DFT results

clean wurtzite ZnO(101̄0), O atom (in ClMoO2; bonded to Mo) of reacted MoO2Cl2 (split into ClMoO2 (on O and Zn) and Cl (on Zn)), at a coverage of 0.75/nm² by r2SCAN ΔSCF on r2SCAN+rVV10 geometries (remark: its lab check passed, but had no case like this; other products may be lower) => O 1s core ionization energy (relative to the vacuum level of the surface with no adsorbate, calibrated using one experimental peak) 535.84 eV, O 1s CLS relative to the substrate component 0.37 eV, initial-state term of ΔEB(O 1s) relative to the substrate line 0.48 eV, final-state (screening) contribution to the O 1s binding energy shift from the substrate line -0.11 eV
scission of the Sn-O bond of Sn(CH₃)₂(OH)-OSn(OH)₂CH₃ by OH⁻ in aqueous medium, with Sn(CH₃)₂(OH)-OSn(OH)₂CH₃ a cluster model of a tin-oxo resist, microsolvated by 3 additional H2O, c(etchant) = 1 mol/L, bond hydrolysis by ωB97M-V/SMD//B3LYP-D4 (remark: this method missed its lab check; no saddle was found, so a constrained structure stands in for it; includes the metal's uptake of water; the metal may hold too few waters; forms with a further bridge, which can be much lower, were left out) => Gibbs energy of the activated complex for tin–oxygen bond rupture minus that of the isolated reactants at 25 °C -17.3 kJ mol⁻¹
Pt_Ti substitutional defect in amorphous Ti₃₅Al₁₅N₅₀, mean value over the sites sampled by DFT (r2SCAN) (remark: not checked against measurements; a learned potential made the glass; some hops differ from the host atom's; only 1 site gave a value; sites were chosen for an easy hop of the host's atom) => dopant–vacancy pair binding energy, adjacent Ti vacancy, positive if attractive -0.22 eV, ΔQ relative to Ti self-diffusion (ΔEm − Eb, vacancy mechanism, Eb > 0 for attraction) 0.55 eV
SiHOCH(CH3)2 adsorbed on Si/Ti-terminated Ti5Si3(0001) by rev-vdW-DF2 (remark: this method missed its lab check; the program warned about an electronic state) => E_f (vs. CH₄(g), H₂O(g), SiH₄(g), H₂(g)) -0.63 eV
amorphous InGaZnO_x (In/Ga/Zn molar ratio 2/3/1), O atom (of a hydroxyl; neighbours Ga at 1.84 Å (which has 4 O), In at 2.13 Å (6 O); H at 1.029 Å; 1.03 Å from the defect) at interstitial H (charge -1; as a hydroxyl; nearest metals Ga at 2.1 Å, Ga at 2.3 Å, In at 2.4 Å, Zn at 2.7 Å and Zn at 3.2 Å) by HSE06 ΔSCF on r2SCAN geometries (remark: a learned potential made the glass; the structure isn't a minimum in HSE06; metals trap two of the electrons, and in HSE06 such forms are almost never as stable as charge +1; without the cell's charged background, about 0.2 eV higher per unit of positive charge) => oxygen 1s core-level binding energy minus its mean value in the film without defects 0.90 eV
cubic InP (F4̄3m), C_P–C_P complex, charge +1, spin 1/2, about Cs symmetry, nucleus: P with 4 In at 2.54 to 2.61 Å, 4.88 Å from the atom with the most spin, mean of 2 alike by PBEsol on HSE06 geometries (remark: this charge is never the stable one; the isotropic part lacks core polarization; in a test radical the isotropic part was over 25% off the all-electron value) => isotropic component of the phosphorus-31 hyperfine tensor 89.0 MHz, dipolar ³¹P hyperfine coupling T (A∥ = A_iso + 2T) 8.58 MHz
diamond-cubic Ge (Fd3̄m), point defect Au_Ge, minimum-energy configuration at every charge state by hybrid DFT (HSE06) (remark: the spin is unsure; a charge isn't stable at this strain) => charge transition level ε(0/-1) relative to the VBM at -2% biaxial strain in the (001) plane, most favorable defect orientation -0.005 eV, charge transition level ε(0/-1) relative to the VBM at +2% biaxial strain in the (001) plane, most favorable defect orientation -0.160 eV
reaction Mo(N(CH3)2)4* → Mo(N(CH3)2)3* + N(CH3)2* on Si-terminated tetragonal MoSi2(112) precovered with 4.8 CH3 per nm², 1.65 nm² surface supercell by r2SCAN+rVV10//rev-vdW-DF2 (remark: the same calculation in rev-vdW-DF2 missed its lab check on clean surfaces' barriers; the surface itself rearranges; the layer rearranges into a higher form than its reference, and a lower one may exist; DFT didn't follow the whole path) => activation barrier relative to the adsorbed reactant 2.37 eV, apparent activation energy relative to the gas-phase reactant 1.50 eV
a 2-atom Zn cluster on α-cristobalite SiO2(101) with 2.4 OSiMe3 and 2.4 OH per nm², lowest form found, unreacted with the surface by DFT-PBEsol (remark: the same calculation in r2SCAN+rVV10 missed its lab check; may include a change of the surface itself; an atom lies within the surface; a cluster changed between flat and heaped in this method; the flat form isn't level) => formation energy per atom relative to the bulk metal 1.43 eV, average energy per atom needed to remove all atoms of the cluster from the surface to vacuum as free atoms 0.15 eV
β-Si₃N₄(0001) surface with 6.0 NH₂ groups and 6.0 NH groups per nm², etch step (*N)SiF3 + H2S(g) → *NH + SiF3(SH)(g) (H2S breaking the last Si-N back bond; once the site has reacted with 2 HF; the site also has a dative bond), 1.50 nm² supercell by HSE06-D3(BJ)//r2SCAN+rVV10 with a ωB97M-V cluster correction (remark: not checked against measurements; the reference surface relaxed to a lower form) => adsorption energy E_ads before reaction (negative = exothermic) -0.35 eV
HfZrO4 (Pc), Sr on Hf's site next to a vacancy of O, polar orthorhombic phase, Hf and Zr in alternate (001) planes, charge -1, spin 1/2, on the O site with 2 Hf and 1 Zr at a mean 2.11 Å, about C1 symmetry, nucleus: Sr with 7 O at 2.33 to 2.89 Å, part of the defect, 3.67 Å from the atom with the most spin by hybrid DFT (HSE06) (remark: the sign means little, as η is near 1) => ⁸⁷Sr quadrupolar coupling constant CQ 69.0 MHz, EFG asymmetry parameter η 0.99
one H₂O molecule on free-standing graphene with a six-atom pore (one ring) by r2SCAN+rVV10 (remark: r2SCAN+rVV10 missed its lab check on the few such cases measured; one such state, which may not be the lowest) => reaction energy for dissociative chemisorption from the gas phase -6.91 eV
hydroxylated hexagonal La₂O₃(0001) at a coverage of 10.0 OH per nm², gain peak (mostly the O-H stretch of OH bonded to three La) in the infrared difference spectrum (after less before, reacting groups only, field normal to the surface, 20 cm-1 line width) of the step O-H* + O-HfCl3* → (O)2HfCl2* + HCl (earlier: HfCl4 binds at O-H and loses Cl as HCl), 1.2 nm² supercell by r2SCAN+rVV10 (remark: such values missed their lab check in r2SCAN+rVV10; one of several forms of this termination; the product may have lower forms) => harmonic frequency 3806 cm^-1
Al2SbAs (P-4m2), interstitial Ta, an ordered alloy by hybrid DFT (HSE06) (remark: a lower state may be missing; this method missed its lab check on levels) => luminescence band width at 300 K for capture of a hole by the defect with charge +1 0.22 eV
Ga-Zn-O in the amorphous phase (Ga:Zn at. ratio 2:1), Ga atom (bonded to 4 O; 2.99 Å from the defect) at an O vacancy holding one H (charge -1; as H on metal; the missing O was bonded to 2 Ga and 1 Zn; nearest metals Zn at 1.8 Å, Ga at 1.8 Å, Ga at 2.4 Å, Ga at 3.0 Å and Ga at 3.2 Å) by LAK on r2SCAN geometries (remark: such values missed their lab check; a learned potential made the glass; it may ionize in a larger cell; metals trap two of the electrons) => ⁷¹Ga QCC (C_Q) 13.8 MHz
SiH₂I₂(ads) → SiH₂I(ads) + I(ads) on NbSi₂(101̄2) (Si termination, F precoverage 16.3 nm⁻²), 1.53 nm² surface supercell by r2SCAN+rVV10//rev-vdW-DF2 (remark: the same calculation in rev-vdW-DF2 missed its lab check on clean surfaces' barriers; the surface itself rearranges; it may split as it lands; the layer has a lower arrangement that the search missed; the layer rearranges into a higher form than its reference, and a lower one may exist; may include a further rebuilding of the surface; only an estimate, as no saddle converged) => activation barrier relative to the adsorbed reactant 2.44 eV
amorphous SiO2 on amorphous InGaZnO4, O atom (bonded to 1 H at 0.97 Å, 1 Zn at 2.12 Å and 2 In at 2.16 to 2.26 Å; bonded to the added H; 2.1 Å into the amorphous InGaZnO4 from the interface) at a Ga vacancy with added 2 H (charge +1; 2.1 Å into the amorphous InGaZnO4 from the interface) in a stack by HSE06 ΔSCF (remark: atoms' shifts narrowly missed their lab check; one small model of the interface; includes a wider rearrangement of the stack; an unsure alignment; atoms move off their sites) => O 1s binding energy shift with respect to the same atom without the defect 1.85 eV
the reaction (CH3)3CNH2* → CH3C(CH2)(CH3)NH2* + H* on Ir(111) precovered with 1.9 (Cp) per nm², 1.61 nm² cell by optB88-vdW//rev-vdW-DF2 (remark: the same calculation in rev-vdW-DF2 missed its lab check on clean surfaces' barriers; the layer has a lower arrangement that the search missed) => activation barrier relative to the adsorbed reactant 0.99 eV
tetragonal (P42/nmc) ZrO2 with Tm on 6.25% of the cation sites and compensating vacancies on 1.56% of the O sites, stress-free, one quasi-random Zr30Tm2O63 cell by DFT (r2SCAN) (remark: the same calculation in r2SCAN+rVV10 missed its lab check) => average low-frequency dielectric constant at constant strain 46.4, minimum principal static dielectric constant (clamped, constant strain) 20.4, intermediate principal static dielectric constant (strain-clamped) 57.7, highest principal component of the static clamped-strain permittivity 61.2
wurtzite GaN, Li_Ga–As_N complex, charge state -2 by DFT (r2SCAN) (remark: such values missed their lab check) => mean initial-state N 1s binding energy shift of 3 atoms at 2.4 Å from the defect centre, relative to the pristine crystal -1.94 eV, ΔEB(N 1s) w.r.t. perfect bulk (initial-state approx., 1 atom, 3.7 Å from defect center) -0.68 eV
clean (110)-oriented GaAs surface, reaction PH3(g) → PH2* + H* (dissociative adsorption; PH2 goes to the Al atom and H to the As atom) at two bonded surface atoms (bare Al and bare As), surface cell area 1.35 nm² by r2SCAN+rVV10 => zero-point vibrational energy (ZPVE) correction to the barrier height, measured from the adsorbed state -0.12 eV, zero-point energy correction to the transition-state energy relative to the separated reactants -0.04 eV, ZPE contribution to the adsorption energy of the precursor state before reaction 0.08 eV, zero-point energy correction to the reaction energy from the separated reactants to the product 0.02 eV
polar orthorhombic (Pca21) ZrO₂ with Ca on 6.25% of the cation sites and Ta on 12.5% of the cation sites, stress-free, single Zr₂₆Ta₄Ca₂O₆₄ special quasirandom structure, collective polarization reversal through the nonpolar tetragonal intermediate by DFT (LDA) (remark: the same calculation in r2SCAN+rVV10 missed its lab check; real films switch at far lower fields) => ideal coercive field from the steepest point of the switching energy profile, forward 10.1 MV/cm, intrinsic Ec from the steepest slope of the path (backward) 11.8 MV/cm
CH₂CHCH₂(ads) → CH₂CCH₂(ads) + H(ads) on NiSi₂(111) (Si termination, Ni precoverage 15.6 nm⁻²), 1.15 nm² surface supercell by harmonic transition-state theory on rev-vdW-DF2 (remark: this method missed its lab check on clean surfaces' barriers) => log10 of the forward rate constant in s⁻¹ at 200 °C 3.2, log10 of the forward rate constant in s⁻¹ at 300 °C 4.9, log10 of the forward rate constant in s⁻¹ at 400 °C 6.1, log10(k_rev/s⁻¹) at 300 °C, per site at unit coverages 11.7
amorphous InGaZnO_x (In/Ga/Zn molar ratio 1/2/1), O atom (bonded to 1 In, 1 Ga and 1 Zn; 2.93 Å from the defect) at an O vacancy with one H 2.3 Å away (charge -1; as H on metal; the missing O was bonded to 1 In, 2 Ga and 1 Zn; the metals nearest to the vacant site are Ga at 1.6 Å, In at 1.7 Å, Ga at 2.5 Å, Zn at 2.6 Å and In at 3.7 Å) by DFT (r2SCAN) (remark: such values missed their lab check; a learned potential made the glass; metals trap two of the electrons, and in HSE06 such forms are almost never as stable as charge +1) => NQCC C_Q for ¹⁷O 4.11 MHz, EFG asymmetry parameter η 0.31
tetragonal GeO₂, point defect V_O, μ_tot(q = +1) = 1 μB, μ_tot(q = 0) = 0 μB by DD-r2SCAN (remark: one charge is never the lowest (negative U); such values missed their lab check) => Franck–Condon energy EFC in final charge state +1, from the ground-state geometry of initial charge state 0 1.49 eV, Huang–Rhys factor in charge state +1, starting from the geometry of charge state 0 36, effective phonon energy ħΩ in charge state +1, along the +1/0 configuration coordinate 36 meV, Franck–Condon energy EFC in final charge state 0, from the ground-state geometry of initial charge state +1 1.27 eV, Huang–Rhys factor in charge state 0, starting from the geometry of charge state +1 29, effective phonon energy ħΩ in charge state 0, along the +1/0 configuration coordinate 37 meV
gas-phase dissociative electron attachment e⁻ + Sn(hmds)(OH) → Sn(hmds)⁻ + OH, hmds: bis(trimethylsilyl)amido by PBE0-D3(BJ)//ωB97X-D3(BJ) (remark: not checked against measurements) => thermochemical threshold Eth(0 K) 2.73 eV
tantalum nitride TaN (P6̄m2), P bound to the Ta vacancy, P adjacent to 2 N by DFT (r2SCAN) => partial charge on phosphorus from Bader analysis 0.45 e, volume of the P atom's Bader basin 12.7 Å³
ligand-exchange pathway from RuOF₄ + Al(C₂H₅)₃ to RuO(C₂H₅)F₃ + Al(C₂H₅)₂F in the gas phase by transition-state theory with Eckart tunneling on ωB97M-V//ωB97X-D3(BJ) (ωB97X-V for some structures) (remark: not checked against measurements; overstated, as the saddle lies below the reactants) => log10 k_HPL at 100 °C (k in cm³/molecule/s) -11.2, log10 k_HPL at 200 °C (k in cm³/molecule/s) -12.0, log10 k_HPL at 300 °C (k in cm³/molecule/s) -12.5, log10 k_HPL at 400 °C (k in cm³/molecule/s) -12.9
monolayer GaSe-type GaTe on a polar monolayer of α-In2Se3, 1×1 on 1×1 cells, the polar layer strained to fit, as the polar layer's dipole switches from away from GaSe-type GaTe to toward it by optB86b-vdW (remark: not checked against measurements; sensitive to the choice of valence shells) => energy change ΔE 2.08 meV Å⁻²
Ru(CH2CHCHCH2)(PhEt) adsorbed on Ru(0001) precovered with 7.5 O per nm², 1.59 nm² cell, PhEt: ethylbenzene by r2SCAN+rVV10//rev-vdW-DF2 (remark: the same calculation in rev-vdW-DF2 missed its lab check on clean surfaces; an adsorbate's ring lies on the surface, and has nearly left its metal; an adsorbed state may be short-lived) => E_ads (negative if bound) -2.85 eV
an O vacancy holding one H in amorphous In-Al oxide (In:Al = 2:1), mean over sites by HSE06 (relaxed in HSE06) (remark: a learned potential made the glass; not checked against measurements; leaves out levels buried in the valence band, so may be too shallow; some of its traps are shallow in r2SCAN, and may ionise in a larger cell) => EKS − E_CBM for the filled defect level, q = -1 -1.06 eV
O-site N complexed with added H near the boundary between amorphous Al₂O₃ and the (001) face of bixbyite In₂O₃, 7.2 Å inside the bixbyite In₂O₃ layer, measured from interface 1 by hybrid DFT (HSE06) (remark: one site in one model; the defect moves or rebonds away from this site; an unsure charge correction; the passivant doesn't stay bonded at the defect; includes a wider rearrangement of the stack; its depth differs with its charge; not checked against measurements) => hydrogen binding energy (positive when bound, relative to the free atom) for a charge-conserving reaction at q = +5 4.35 eV, H binding energy Eb (free-atom reference, positive if bound, EF at bixbyite In₂O₃ midgap) 3.75 eV